Calculated properties

Mn2Ga2S5 in P-3m1, neutral S vacancy (6-fold site), 36-atom cell by r2SCAN+rVV10 (remark: not the ground state) -> average outward displacement of the defect's nearest neighbors 0.016 Å, maximum host-atom displacement Δr_max 0.097 Å